First-principles data

Q: What does DFT (PBEsol) give for LaScHf2O7 (C2/c) (C2 order with 33% unlike pairs)?
A: The total energy with respect to the C2 configuration with 100% unlike-atom pairs is 37.63 meV per atom.